DFT results

[PET-OMat-S (machine-learned potential)] hexagonal Sn3AgNi8 (space group P-6m2, No. 187): bulk modulus = 150 GPa